Relaxed structures from a DFT study of these cases:
- a 2-atom Sn cluster on bare Ge(100), with buckled dimers (p(2×2))
- a single Sn adatom on bare Ge(100), with buckled dimers (p(2×2))
- a 3-atom Sn cluster on bare Ge(100), with buckled dimers (p(2×2))
- a 4-atom Sn cluster on bare Ge(100), with buckled dimers (p(2×2))
- a 5-atom Sn cluster on bare Ge(100), with buckled dimers (p(2×2))
- a 6-atom Sn cluster on bare Ge(100), with buckled dimers (p(2×2))

They can include metastable forms and reference structures, such as a clean host or a free molecule. Learned potentials proposed many of the starting structures, and made any amorphous part.

A slab (Ge56H16Sn5), relaxed in rev-vdW-DF2 with the first 32 atoms held:
77
Lattice="11.3135 0 0 0 11.3135 0 0 0 28.2" pbc="T T F"
H 3.683 0.842 2.007
H 9.322 0.855 2
H 4.815 1.974 2.007
H 10.459 1.992 2
H 0.855 3.665 2
H 6.499 3.683 2.007
H 1.992 4.802 2
H 7.63 4.815 2.007
H 3.665 6.512 2
H 9.34 6.499 2.007
H 4.802 7.648 2
H 10.472 7.63 2.007
H 0.842 9.34 2.007
H 6.512 9.322 2
H 1.974 10.472 2.007
H 7.648 10.459 2
Ge 2.828 0 2.938
Ge 8.485 0 2.938
Ge 0 2.828 2.938
Ge 5.657 2.828 2.938
Ge 2.828 5.657 2.938
Ge 8.485 5.657 2.938
Ge 0 8.485 2.938
Ge 5.657 8.485 2.938
Ge 1.414 1.414 4.352
Ge 7.071 1.414 4.352
Ge 4.243 4.242 4.352
Ge 9.899 4.242 4.352
Ge 1.414 7.071 4.352
Ge 7.071 7.071 4.352
Ge 4.243 9.899 4.352
Ge 9.899 9.899 4.352
Ge 11.283 0.001 5.794
Ge 8.492 2.792 5.798
Ge 2.827 2.855 5.79
Ge 0.036 5.647 5.791
Ge 5.624 5.668 5.802
Ge 2.832 8.449 5.795
Ge 8.47 8.521 5.795
Ge 5.698 11.31 5.791
Ge 4.294 1.456 7.168
Ge 7.014 4.181 7.179
Ge 9.939 7.111 7.16
Ge 1.356 9.841 7.176
Ge 9.881 1.383 7.312
Ge 1.444 4.259 7.3
Ge 4.215 7.059 7.324
Ge 7.096 9.934 7.321
Ge 2.814 0.004 8.41
Ge 8.423 5.709 8.425
Ge 0.019 2.811 8.706
Ge 5.628 2.85 8.732
Ge 5.652 8.505 8.729
Ge 11.263 8.492 8.714
Ge 8.505 0.003 8.905
Ge 2.834 5.631 8.878
Ge 9.804 4.338 9.949
Ge 1.583 1.38 9.994
Ge 7.139 7.015 10.021
Ge 4.207 10.077 10.001
Ge 1.303 7.077 10.249
Ge 7.011 1.479 10.299
Ge 4.297 4.221 10.368
Ge 9.921 9.823 10.376
Ge 2.382 9.009 11.396
Ge 7.958 3.499 11.486
Ge 10.641 6.157 11.518
Ge 0.609 10.945 11.497
Ge 5.086 0.51 11.582
Ge 3.228 2.293 11.628
Ge 6.155 5.404 11.634
Ge 8.755 7.967 11.652
Sn 10.354 3.746 12.798
Sn 4.66 9.659 13.185
Sn 1.279 1.664 13.539
Sn 6.764 7.372 13.614
Sn 1.783 9.832 13.99

A slab (Ge56H16Sn5), relaxed in PBEsol with the first 32 atoms held:
77
Lattice="11.3135 0 0 0 11.3135 0 0 0 28.2" pbc="T T F"
H 3.683 0.842 2.007
H 9.322 0.855 2
H 4.815 1.974 2.007
H 10.459 1.992 2
H 0.855 3.665 2
H 6.499 3.683 2.007
H 1.992 4.802 2
H 7.63 4.815 2.007
H 3.665 6.512 2
H 9.34 6.499 2.007
H 4.802 7.648 2
H 10.472 7.63 2.007
H 0.842 9.34 2.007
H 6.512 9.322 2
H 1.974 10.472 2.007
H 7.648 10.459 2
Ge 2.828 0 2.938
Ge 8.485 0 2.938
Ge 0 2.828 2.938
Ge 5.657 2.828 2.938
Ge 2.828 5.657 2.938
Ge 8.485 5.657 2.938
Ge 0 8.485 2.938
Ge 5.657 8.485 2.938
Ge 1.414 1.414 4.352
Ge 7.071 1.414 4.352
Ge 4.243 4.242 4.352
Ge 9.899 4.242 4.352
Ge 1.414 7.071 4.352
Ge 7.071 7.071 4.352
Ge 4.243 9.899 4.352
Ge 9.899 9.899 4.352
Ge 0 0.035 5.763
Ge 2.791 2.848 5.78
Ge 8.519 2.8 5.766
Ge 0.008 5.627 5.755
Ge 5.652 5.681 5.772
Ge 2.861 8.465 5.759
Ge 8.431 8.504 5.762
Ge 5.659 11.303 5.754
Ge 4.202 1.371 7.123
Ge 7.087 4.231 7.118
Ge 9.843 7.029 7.076
Ge 1.456 9.927 7.094
Ge 7.016 9.895 7.247
Ge 9.946 1.448 7.265
Ge 1.386 4.244 7.272
Ge 4.247 7.071 7.26
Ge 11.284 8.492 8.324
Ge 5.577 2.868 8.447
Ge 8.479 0.003 8.616
Ge 8.513 5.591 8.565
Ge 2.835 11.288 8.588
Ge 2.828 5.657 8.695
Ge 0.035 2.835 8.814
Ge 5.596 8.509 8.765
Ge 7.075 1.562 9.896
Ge 1.296 7.194 9.867
Ge 9.968 9.831 9.858
Ge 7.14 7.051 10.044
Ge 1.613 1.43 10.122
Ge 4.128 4.053 10.101
Ge 9.835 4.275 10.217
Ge 4.177 9.982 10.239
Ge 6.299 4.906 10.833
Ge 0.399 10.868 11.204
Ge 5.147 0.72 11.302
Ge 10.868 6.296 11.348
Ge 9.046 8.035 11.25
Ge 2.101 9.003 11.332
Ge 7.998 3.196 11.567
Ge 3.234 2.432 11.805
Sn 7.499 0.484 12.705
Sn 0.511 7.974 13.345
Sn 10.411 0.196 13.505
Sn 8.248 9.077 13.584
Sn 10.44 9.314 15.449

A slab (Ge56H16Sn5), relaxed in rev-vdW-DF2 with the first 32 atoms held:
77
Lattice="11.3135 0 0 0 11.3135 0 0 0 28.2" pbc="T T F"
H 3.683 0.842 2.007
H 9.322 0.855 2
H 4.815 1.974 2.007
H 10.459 1.992 2
H 0.855 3.665 2
H 6.499 3.683 2.007
H 1.992 4.802 2
H 7.63 4.815 2.007
H 3.665 6.512 2
H 9.34 6.499 2.007
H 4.802 7.648 2
H 10.472 7.63 2.007
H 0.842 9.34 2.007
H 6.512 9.322 2
H 1.974 10.472 2.007
H 7.648 10.459 2
Ge 2.828 0 2.938
Ge 8.485 0 2.938
Ge 0 2.828 2.938
Ge 5.657 2.828 2.938
Ge 2.828 5.657 2.938
Ge 8.485 5.657 2.938
Ge 0 8.485 2.938
Ge 5.657 8.485 2.938
Ge 1.414 1.414 4.352
Ge 7.071 1.414 4.352
Ge 4.243 4.242 4.352
Ge 9.899 4.242 4.352
Ge 1.414 7.071 4.352
Ge 7.071 7.071 4.352
Ge 4.243 9.899 4.352
Ge 9.899 9.899 4.352
Ge 0.001 0.032 5.796
Ge 5.655 -0.001 5.792
Ge 2.793 2.848 5.811
Ge 8.517 2.796 5.8
Ge 0.013 5.626 5.781
Ge 5.656 5.676 5.8
Ge 2.859 8.466 5.789
Ge 8.433 8.508 5.79
Ge 9.865 7.046 7.121
Ge 4.211 1.393 7.2
Ge 7.098 4.241 7.18
Ge 1.465 9.933 7.159
Ge 9.942 1.438 7.328
Ge 1.387 4.241 7.325
Ge 4.252 7.07 7.306
Ge 7.026 9.908 7.306
Ge 11.287 8.504 8.42
Ge 5.596 2.889 8.57
Ge 8.544 5.604 8.622
Ge 8.475 0.01 8.736
Ge 2.849 11.291 8.686
Ge 2.829 5.66 8.771
Ge 5.616 8.501 8.83
Ge 0.034 2.824 8.892
Ge 1.298 7.187 9.977
Ge 9.958 9.81 10
Ge 7.086 1.584 10.067
Ge 7.135 7.011 10.124
Ge 1.592 1.413 10.249
Ge 4.088 4.06 10.243
Ge 9.827 4.256 10.313
Ge 4.207 9.966 10.343
Ge 6.273 4.887 11.014
Ge 9.025 7.991 11.404
Ge 0.39 10.845 11.382
Ge 5.145 0.71 11.457
Ge 10.896 6.253 11.487
Ge 2.142 8.975 11.478
Ge 8.032 3.196 11.8
Ge 3.18 2.437 11.976
Sn 7.46 0.353 12.929
Sn 0.638 7.846 13.535
Sn 10.418 0.178 13.74
Sn 8.234 8.955 13.816
Sn 10.498 9.202 15.646

A slab (Ge56H16Sn6), relaxed in r2SCAN+rVV10 with the first 32 atoms held:
78
Lattice="11.3135 0 0 0 11.3135 0 0 0 28.2" pbc="T T F"
H 3.683 0.842 2.007
H 9.322 0.855 2
H 4.815 1.974 2.007
H 10.459 1.992 2
H 0.855 3.665 2
H 6.499 3.683 2.007
H 1.992 4.802 2
H 7.63 4.815 2.007
H 3.665 6.512 2
H 9.34 6.499 2.007
H 4.802 7.648 2
H 10.472 7.63 2.007
H 0.842 9.34 2.007
H 6.512 9.322 2
H 1.974 10.472 2.007
H 7.648 10.459 2
Ge 2.828 0 2.938
Ge 8.485 0 2.938
Ge 0 2.828 2.938
Ge 5.657 2.828 2.938
Ge 2.828 5.657 2.938
Ge 8.485 5.657 2.938
Ge 0 8.485 2.938
Ge 5.657 8.485 2.938
Ge 1.414 1.414 4.352
Ge 7.071 1.414 4.352
Ge 4.243 4.242 4.352
Ge 9.899 4.242 4.352
Ge 1.414 7.071 4.352
Ge 7.071 7.071 4.352
Ge 4.243 9.899 4.352
Ge 9.899 9.899 4.352
Ge 11.286 0.012 5.757
Ge 8.499 2.79 5.753
Ge 2.813 2.858 5.757
Ge 0.035 5.645 5.752
Ge 5.632 5.667 5.759
Ge 2.84 8.458 5.771
Ge 8.472 8.513 5.759
Ge 5.68 11.305 5.772
Ge 4.27 1.459 7.104
Ge 7.056 4.213 7.075
Ge 9.926 7.089 7.076
Ge 1.372 9.869 7.104
Ge 9.889 1.4 7.242
Ge 1.426 4.255 7.242
Ge 4.227 7.045 7.256
Ge 7.094 9.918 7.256
Ge 2.746 0.082 8.381
Ge 8.512 5.629 8.361
Ge 5.657 2.868 8.545
Ge 11.274 8.485 8.545
Ge 11.295 2.847 8.655
Ge 5.684 8.458 8.664
Ge 2.83 5.639 8.768
Ge 8.503 11.311 8.768
Ge 4.143 9.999 9.827
Ge 9.817 4.325 9.948
Ge 7.197 6.945 9.906
Ge 1.45 1.378 9.981
Ge 7.055 1.536 10.072
Ge 1.292 7.087 10.072
Ge 4.312 4.181 10.161
Ge 9.96 9.83 10.161
Ge 5.053 0.616 11.16
Ge 2.212 9.089 11.16
Ge 3.202 2.329 11.398
Ge 8.073 3.374 11.364
Ge 6.213 5.236 11.376
Ge 10.768 6.069 11.364
Ge 8.906 7.929 11.376
Ge 0.499 10.94 11.398
Sn 4.567 9.575 12.622
Sn 6.833 7.31 13.336
Sn 3.919 1.147 13.745
Sn 1.681 10.223 13.745
Sn 7.536 4.346 13.781
Sn 9.796 6.606 13.781

A slab (Ge56H16Sn6), relaxed in r2SCAN+rVV10 with the first 32 atoms held:
78
Lattice="11.3135 0 0 0 11.3135 0 0 0 28.2" pbc="T T F"
H 3.683 0.842 2.007
H 9.322 0.855 2
H 4.815 1.974 2.007
H 10.459 1.992 2
H 0.855 3.665 2
H 6.499 3.683 2.007
H 1.992 4.802 2
H 7.63 4.815 2.007
H 3.665 6.512 2
H 9.34 6.499 2.007
H 4.802 7.648 2
H 10.472 7.63 2.007
H 0.842 9.34 2.007
H 6.512 9.322 2
H 1.974 10.472 2.007
H 7.648 10.459 2
Ge 2.828 0 2.938
Ge 8.485 0 2.938
Ge 0 2.828 2.938
Ge 5.657 2.828 2.938
Ge 2.828 5.657 2.938
Ge 8.485 5.657 2.938
Ge 0 8.485 2.938
Ge 5.657 8.485 2.938
Ge 1.414 1.414 4.352
Ge 7.071 1.414 4.352
Ge 4.243 4.242 4.352
Ge 9.899 4.242 4.352
Ge 1.414 7.071 4.352
Ge 7.071 7.071 4.352
Ge 4.243 9.899 4.352
Ge 9.899 9.899 4.352
Ge 11.277 0.036 5.79
Ge 2.808 2.839 5.754
Ge 8.518 2.795 5.763
Ge 0.032 5.625 5.752
Ge 5.646 5.667 5.763
Ge 2.817 8.496 5.768
Ge 8.474 8.505 5.755
Ge 5.688 11.281 5.752
Ge 4.265 1.412 7.072
Ge 7.09 4.224 7.089
Ge 9.902 7.049 7.071
Ge 1.383 4.195 7.242
Ge 4.223 7.09 7.204
Ge 1.391 9.923 7.158
Ge 7.118 9.93 7.242
Ge 9.888 1.425 7.309
Ge 5.69 2.785 8.449
Ge 2.781 0.12 8.493
Ge 8.529 5.623 8.45
Ge 11.193 8.534 8.492
Ge 2.836 5.618 8.615
Ge 5.695 8.477 8.616
Ge 8.464 0.028 8.81
Ge 11.285 2.849 8.81
Ge 4.337 4.167 9.894
Ge 1.196 6.972 9.881
Ge 7.147 6.976 9.894
Ge 4.338 10.112 9.884
Ge 7.091 1.645 10.126
Ge 9.668 4.221 10.127
Ge 1.518 1.428 10.179
Ge 9.885 9.796 10.179
Ge 2.269 9.041 10.841
Ge 6.197 5.117 11.166
Ge 5.085 0.736 11.385
Ge 10.579 6.228 11.385
Ge 0.542 10.772 11.399
Ge 3.298 2.605 11.47
Ge 8.709 8.014 11.47
Ge 8.001 3.311 11.789
Sn 1.503 6.769 12.771
Sn 4.546 9.817 12.774
Sn 5.119 6.195 13.286
Sn 2.942 4.325 13.718
Sn 6.988 8.373 13.717
Sn 1.657 9.656 13.698

A slab (Ge56H16Sn6), relaxed in r2SCAN+rVV10 with the first 32 atoms held:
78
Lattice="11.3135 0 0 0 11.3135 0 0 0 28.2" pbc="T T F"
H 3.683 0.842 2.007
H 9.322 0.855 2
H 4.815 1.974 2.007
H 10.459 1.992 2
H 0.855 3.665 2
H 6.499 3.683 2.007
H 1.992 4.802 2
H 7.63 4.815 2.007
H 3.665 6.512 2
H 9.34 6.499 2.007
H 4.802 7.648 2
H 10.472 7.63 2.007
H 0.842 9.34 2.007
H 6.512 9.322 2
H 1.974 10.472 2.007
H 7.648 10.459 2
Ge 2.828 0 2.938
Ge 8.485 0 2.938
Ge 0 2.828 2.938
Ge 5.657 2.828 2.938
Ge 2.828 5.657 2.938
Ge 8.485 5.657 2.938
Ge 0 8.485 2.938
Ge 5.657 8.485 2.938
Ge 1.414 1.414 4.352
Ge 7.071 1.414 4.352
Ge 4.243 4.242 4.352
Ge 9.899 4.242 4.352
Ge 1.414 7.071 4.352
Ge 7.071 7.071 4.352
Ge 4.243 9.899 4.352
Ge 9.899 9.899 4.352
Ge 11.284 0.013 5.754
Ge 8.501 2.79 5.751
Ge 2.812 2.86 5.754
Ge 0.035 5.644 5.751
Ge 5.632 5.668 5.757
Ge 2.84 8.459 5.769
Ge 8.47 8.513 5.757
Ge 5.679 11.305 5.769
Ge 4.266 1.458 7.105
Ge 7.053 4.213 7.078
Ge 9.926 7.091 7.078
Ge 1.373 9.873 7.105
Ge 9.888 1.398 7.245
Ge 1.428 4.256 7.245
Ge 4.231 7.049 7.257
Ge 7.09 9.913 7.257
Ge 2.744 0.084 8.387
Ge 8.517 5.625 8.36
Ge 5.657 2.861 8.545
Ge 11.281 8.485 8.545
Ge 11.299 2.842 8.649
Ge 5.681 8.46 8.671
Ge 2.835 5.641 8.764
Ge 8.5 11.307 8.764
Ge 4.137 10.005 9.84
Ge 9.82 4.321 9.949
Ge 7.201 6.94 9.905
Ge 1.449 1.379 9.985
Ge 7.052 1.53 10.077
Ge 1.298 7.089 10.077
Ge 4.31 4.176 10.156
Ge 9.966 9.832 10.156
Ge 5.055 0.619 11.172
Ge 2.209 9.087 11.172
Ge 3.202 2.335 11.392
Ge 8.081 3.364 11.361
Ge 6.217 5.213 11.361
Ge 10.778 6.06 11.361
Ge 8.929 7.924 11.36
Ge 0.492 10.94 11.392
Sn 4.553 9.588 12.658
Sn 6.828 7.314 13.264
Sn 3.918 1.156 13.741
Sn 1.671 10.223 13.741
Sn 7.534 4.354 13.77
Sn 9.788 6.608 13.77

A slab (Ge56H16Sn6), relaxed in r2SCAN+rVV10 with the first 32 atoms held:
78
Lattice="11.3135 0 0 0 11.3135 0 0 0 28.2" pbc="T T F"
H 3.683 0.842 2.007
H 9.322 0.855 2
H 4.815 1.974 2.007
H 10.459 1.992 2
H 0.855 3.665 2
H 6.499 3.683 2.007
H 1.992 4.802 2
H 7.63 4.815 2.007
H 3.665 6.512 2
H 9.34 6.499 2.007
H 4.802 7.648 2
H 10.472 7.63 2.007
H 0.842 9.34 2.007
H 6.512 9.322 2
H 1.974 10.472 2.007
H 7.648 10.459 2
Ge 2.828 0 2.938
Ge 8.485 0 2.938
Ge 0 2.828 2.938
Ge 5.657 2.828 2.938
Ge 2.828 5.657 2.938
Ge 8.485 5.657 2.938
Ge 0 8.485 2.938
Ge 5.657 8.485 2.938
Ge 1.414 1.414 4.352
Ge 7.071 1.414 4.352
Ge 4.243 4.242 4.352
Ge 9.899 4.242 4.352
Ge 1.414 7.071 4.352
Ge 7.071 7.071 4.352
Ge 4.243 9.899 4.352
Ge 9.899 9.899 4.352
Ge 2.787 2.853 5.748
Ge 5.678 11.266 5.749
Ge 11.288 0.031 5.762
Ge 8.527 2.814 5.759
Ge 0.012 5.632 5.77
Ge 5.637 5.684 5.755
Ge 2.851 8.478 5.761
Ge 8.48 8.491 5.764
Ge 4.225 1.395 7.037
Ge 7.11 4.281 7.07
Ge 9.901 7.06 7.132
Ge 1.419 9.923 7.098
Ge 4.223 7.066 7.246
Ge 7.068 9.863 7.245
Ge 9.926 1.438 7.274
Ge 1.402 4.235 7.261
Ge 5.679 2.805 8.31
Ge 2.789 0.066 8.488
Ge 8.471 5.669 8.537
Ge 0.039 8.494 8.481
Ge 2.812 5.66 8.706
Ge 5.652 8.437 8.722
Ge 8.494 11.289 8.651
Ge 11.304 2.881 8.79
Ge 4.367 4.12 9.846
Ge 6.982 1.471 9.854
Ge 9.961 9.825 9.962
Ge 4.171 9.972 9.979
Ge 1.474 1.372 10.138
Ge 9.877 4.442 10.105
Ge 1.197 6.964 10.118
Ge 7.145 7.014 10.134
Ge 2.085 9.096 10.889
Ge 5.196 0.504 11.231
Ge 8.021 3.216 11.193
Ge 3.479 2.373 11.329
Ge 6.153 4.988 11.295
Ge 9.035 8.01 11.37
Ge 0.36 10.882 11.425
Ge 10.819 6.098 11.794
Sn 8.622 9.95 13.179
Sn 5.057 3.502 13.289
Sn 8.624 1.88 13.438
Sn 6.134 11.176 13.649
Sn 10.96 0.102 14.044
Sn 6.53 2.127 15.425

A slab (Ge56H16Sn6), relaxed in r2SCAN+rVV10 with the first 32 atoms held:
78
Lattice="11.3135 0 0 0 11.3135 0 0 0 28.2" pbc="T T F"
H 3.683 0.842 2.007
H 9.322 0.855 2
H 4.815 1.974 2.007
H 10.459 1.992 2
H 0.855 3.665 2
H 6.499 3.683 2.007
H 1.992 4.802 2
H 7.63 4.815 2.007
H 3.665 6.512 2
H 9.34 6.499 2.007
H 4.802 7.648 2
H 10.472 7.63 2.007
H 0.842 9.34 2.007
H 6.512 9.322 2
H 1.974 10.472 2.007
H 7.648 10.459 2
Ge 2.828 0 2.938
Ge 8.485 0 2.938
Ge 0 2.828 2.938
Ge 5.657 2.828 2.938
Ge 2.828 5.657 2.938
Ge 8.485 5.657 2.938
Ge 0 8.485 2.938
Ge 5.657 8.485 2.938
Ge 1.414 1.414 4.352
Ge 7.071 1.414 4.352
Ge 4.243 4.242 4.352
Ge 9.899 4.242 4.352
Ge 1.414 7.071 4.352
Ge 7.071 7.071 4.352
Ge 4.243 9.899 4.352
Ge 9.899 9.899 4.352
Ge 5.63 5.684 5.735
Ge 11.292 0.022 5.761
Ge 2.82 2.813 5.76
Ge 8.516 2.796 5.753
Ge 0.015 5.658 5.765
Ge 2.849 8.473 5.767
Ge 8.478 8.513 5.762
Ge 5.657 11.292 5.771
Ge 7.037 4.218 7.04
Ge 9.937 7.128 7.137
Ge 1.432 9.933 7.112
Ge 4.185 1.346 7.157
Ge 1.415 4.226 7.197
Ge 4.284 7.101 7.237
Ge 7.079 9.903 7.234
Ge 9.894 1.396 7.264
Ge 5.666 2.761 8.417
Ge 8.447 5.672 8.362
Ge 2.902 5.593 8.592
Ge 0.057 8.567 8.551
Ge 2.791 11.247 8.632
Ge 8.415 0.034 8.726
Ge 0.025 2.819 8.68
Ge 5.68 8.528 8.727
Ge 9.671 4.218 9.849
Ge 4.379 4.143 9.935
Ge 1.521 7.131 9.919
Ge 7.104 6.905 9.985
Ge 1.446 1.378 10.124
Ge 6.87 1.451 10.081
Ge 9.952 9.92 10.102
Ge 4.296 10.024 10.172
Ge 10.907 6.045 10.966
Ge 9.026 7.876 11.196
Ge 3.398 2.317 11.354
Ge 7.972 3.269 11.368
Ge 6.106 5.158 11.396
Ge 3.115 8.23 11.476
Ge 11.102 0.284 11.629
Ge 5.262 0.453 11.757
Sn 0.941 9.342 12.555
Sn 2.728 4.414 12.833
Sn 11.211 4.46 13.148
Sn 9.435 2.037 13.337
Sn 4.614 6.563 13.262
Sn 10.301 7.299 13.484

A slab (Ge56H16Sn6), relaxed in PBEsol with the first 32 atoms held:
78
Lattice="11.3135 0 0 0 11.3135 0 0 0 28.2" pbc="T T F"
H 3.683 0.842 2.007
H 9.322 0.855 2
H 4.815 1.974 2.007
H 10.459 1.992 2
H 0.855 3.665 2
H 6.499 3.683 2.007
H 1.992 4.802 2
H 7.63 4.815 2.007
H 3.665 6.512 2
H 9.34 6.499 2.007
H 4.802 7.648 2
H 10.472 7.63 2.007
H 0.842 9.34 2.007
H 6.512 9.322 2
H 1.974 10.472 2.007
H 7.648 10.459 2
Ge 2.828 0 2.938
Ge 8.485 0 2.938
Ge 0 2.828 2.938
Ge 5.657 2.828 2.938
Ge 2.828 5.657 2.938
Ge 8.485 5.657 2.938
Ge 0 8.485 2.938
Ge 5.657 8.485 2.938
Ge 1.414 1.414 4.352
Ge 7.071 1.414 4.352
Ge 4.243 4.242 4.352
Ge 9.899 4.242 4.352
Ge 1.414 7.071 4.352
Ge 7.071 7.071 4.352
Ge 4.243 9.899 4.352
Ge 9.899 9.899 4.352
Ge 11.285 0.013 5.759
Ge 8.5 2.791 5.757
Ge 2.814 2.857 5.76
Ge 0.035 5.642 5.754
Ge 5.632 5.667 5.762
Ge 2.84 8.46 5.775
Ge 8.471 8.511 5.763
Ge 5.678 11.303 5.773
Ge 4.252 1.438 7.12
Ge 7.03 4.192 7.095
Ge 9.914 7.073 7.091
Ge 1.352 9.852 7.119
Ge 1.421 4.249 7.247
Ge 9.882 1.392 7.25
Ge 4.224 7.041 7.264
Ge 7.085 9.91 7.263
Ge 2.719 0.069 8.405
Ge 8.502 5.607 8.377
Ge 5.639 2.84 8.573
Ge 11.267 8.464 8.57
Ge 11.29 2.841 8.659
Ge 5.675 8.454 8.679
Ge 2.826 5.632 8.772
Ge 8.493 11.305 8.774
Ge 7.2 6.947 9.925
Ge 4.152 10.013 9.853
Ge 1.444 1.387 10.005
Ge 9.826 4.323 9.975
Ge 7.066 1.536 10.107
Ge 1.301 7.082 10.1
Ge 4.293 4.173 10.175
Ge 9.966 9.845 10.169
Ge 5.051 0.625 11.18
Ge 2.197 9.105 11.17
Ge 3.197 2.332 11.425
Ge 8.084 3.379 11.4
Ge 6.22 5.19 11.363
Ge 10.776 6.065 11.396
Ge 8.95 7.925 11.37
Ge 0.484 10.95 11.423
Sn 4.531 9.584 12.677
Sn 6.805 7.33 13.207
Sn 3.896 1.119 13.761
Sn 7.486 4.395 13.802
Sn 9.735 6.611 13.793
Sn 1.671 10.212 13.754

A slab (Ge56H16Sn6), relaxed in rev-vdW-DF2 with the first 32 atoms held:
78
Lattice="11.3135 0 0 0 11.3135 0 0 0 28.2" pbc="T T F"
H 3.683 0.842 2.007
H 9.322 0.855 2
H 4.815 1.974 2.007
H 10.459 1.992 2
H 0.855 3.665 2
H 6.499 3.683 2.007
H 1.992 4.802 2
H 7.63 4.815 2.007
H 3.665 6.512 2
H 9.34 6.499 2.007
H 4.802 7.648 2
H 10.472 7.63 2.007
H 0.842 9.34 2.007
H 6.512 9.322 2
H 1.974 10.472 2.007
H 7.648 10.459 2
Ge 2.828 0 2.938
Ge 8.485 0 2.938
Ge 0 2.828 2.938
Ge 5.657 2.828 2.938
Ge 2.828 5.657 2.938
Ge 8.485 5.657 2.938
Ge 0 8.485 2.938
Ge 5.657 8.485 2.938
Ge 1.414 1.414 4.352
Ge 7.071 1.414 4.352
Ge 4.243 4.242 4.352
Ge 9.899 4.242 4.352
Ge 1.414 7.071 4.352
Ge 7.071 7.071 4.352
Ge 4.243 9.899 4.352
Ge 9.899 9.899 4.352
Ge 11.286 0.011 5.789
Ge 8.5 2.79 5.786
Ge 2.814 2.858 5.79
Ge 0.036 5.644 5.785
Ge 5.634 5.668 5.793
Ge 2.84 8.462 5.806
Ge 8.471 8.51 5.795
Ge 5.678 11.304 5.805
Ge 4.27 1.461 7.18
Ge 7.053 4.21 7.152
Ge 9.931 7.09 7.152
Ge 1.369 9.871 7.18
Ge 9.887 1.397 7.306
Ge 1.428 4.256 7.306
Ge 4.235 7.054 7.322
Ge 7.085 9.909 7.322
Ge 2.732 0.097 8.492
Ge 8.518 5.624 8.467
Ge 11.295 2.846 8.741
Ge 5.658 2.863 8.661
Ge 11.279 8.484 8.662
Ge 5.682 8.46 8.783
Ge 2.84 5.642 8.854
Ge 8.498 11.303 8.855
Ge 4.127 10.012 9.977
Ge 1.438 1.391 10.127
Ge 9.823 4.318 10.09
Ge 7.206 6.937 10.054
Ge 7.063 1.525 10.215
Ge 1.302 7.076 10.213
Ge 4.304 4.186 10.295
Ge 9.957 9.841 10.295
Ge 5.039 0.634 11.33
Ge 2.193 9.097 11.335
Ge 6.216 5.214 11.549
Ge 8.927 7.93 11.548
Ge 3.158 2.381 11.592
Ge 8.108 3.335 11.557
Ge 10.806 6.033 11.557
Ge 0.452 10.982 11.591
Sn 4.557 9.58 12.847
Sn 6.814 7.338 13.463
Sn 3.931 1.169 13.947
Sn 1.649 10.216 13.948
Sn 7.534 4.347 13.993
Sn 9.808 6.608 13.99

A slab (Ge56H16Sn6), relaxed in PBEsol with the first 32 atoms held:
78
Lattice="11.3135 0 0 0 11.3135 0 0 0 28.2" pbc="T T F"
H 3.683 0.842 2.007
H 9.322 0.855 2
H 4.815 1.974 2.007
H 10.459 1.992 2
H 0.855 3.665 2
H 6.499 3.683 2.007
H 1.992 4.802 2
H 7.63 4.815 2.007
H 3.665 6.512 2
H 9.34 6.499 2.007
H 4.802 7.648 2
H 10.472 7.63 2.007
H 0.842 9.34 2.007
H 6.512 9.322 2
H 1.974 10.472 2.007
H 7.648 10.459 2
Ge 2.828 0 2.938
Ge 8.485 0 2.938
Ge 0 2.828 2.938
Ge 5.657 2.828 2.938
Ge 2.828 5.657 2.938
Ge 8.485 5.657 2.938
Ge 0 8.485 2.938
Ge 5.657 8.485 2.938
Ge 1.414 1.414 4.352
Ge 7.071 1.414 4.352
Ge 4.243 4.242 4.352
Ge 9.899 4.242 4.352
Ge 1.414 7.071 4.352
Ge 7.071 7.071 4.352
Ge 4.243 9.899 4.352
Ge 9.899 9.899 4.352
Ge 11.288 0.031 5.768
Ge 8.529 2.812 5.764
Ge 2.786 2.854 5.751
Ge 0.011 5.633 5.777
Ge 5.637 5.683 5.761
Ge 2.85 8.479 5.766
Ge 8.482 8.488 5.768
Ge 5.678 11.265 5.755
Ge 4.223 1.397 7.047
Ge 7.117 4.285 7.082
Ge 1.424 9.928 7.113
Ge 9.905 7.066 7.152
Ge 9.93 1.439 7.283
Ge 1.4 4.231 7.268
Ge 4.22 7.063 7.253
Ge 7.065 9.855 7.251
Ge 5.682 2.807 8.324
Ge 2.793 0.071 8.511
Ge 0.048 8.499 8.511
Ge 8.472 5.669 8.562
Ge 2.806 5.658 8.716
Ge 5.649 8.428 8.736
Ge 8.494 11.283 8.652
Ge 11.308 2.879 8.808
Ge 6.988 1.462 9.863
Ge 4.366 4.124 9.865
Ge 9.951 9.828 9.987
Ge 4.163 9.961 9.995
Ge 9.892 4.448 10.128
Ge 1.181 6.94 10.14
Ge 1.465 1.361 10.167
Ge 7.141 7.011 10.16
Ge 2.054 9.093 10.885
Ge 5.196 0.505 11.238
Ge 8.021 3.217 11.195
Ge 3.483 2.368 11.341
Ge 6.156 4.972 11.321
Ge 9.042 7.995 11.391
Ge 0.339 10.881 11.469
Ge 10.816 6.097 11.833
Sn 8.633 9.975 13.161
Sn 5.117 3.416 13.301
Sn 8.606 1.869 13.439
Sn 6.129 11.178 13.662
Sn 10.943 0.117 14.08
Sn 6.552 2.095 15.468
